Calculated properties

| compound | symmetry | functional | theoretical band-gap energy [eV] |
|---|---|---|---|
| ordered Hf1.5Zr0.5Co | Pmc21, no. 26 | r²SCAN | 0.00 |